A neutral Mg<sub>Rh</sub> center in rhombohedral AuPd<sub>2</sub>RhMg<sub>4</sub> (space group No. 166) (32-atom cell) was studied in r2SCAN+SOC, where its mean density of states in a window of roughly ±0.4 eV centred on E<sub>F</sub> equals 0.367 states/eV per atom.